DFT results

* Re₂WC₂ (P6₃/mmc), rich: C: r2SCAN surface energy γ of the lowest-energy face in its most stable termination at the carbon-rich limit 3.75 J/m², work function of the most stable termination of the lowest-energy surface in the C-rich limit 5.11 eV
* Ta3B2C2 (P63/mmc), rich: C: r2SCAN surface energy γ of the lowest-energy face in its most stable termination at the carbon-rich limit 2.14 J/m², work function of the most stable termination of the lowest-energy surface in the C-rich limit 3.94 eV
* Nb₂Ti₂HfC₄As (P6₃/mmc), rich: C: r2SCAN surface energy γ of the lowest-energy face in its most stable termination at the carbon-rich limit 1.19 J/m², work function of the most stable termination of the lowest-energy surface in the C-rich limit 5.53 eV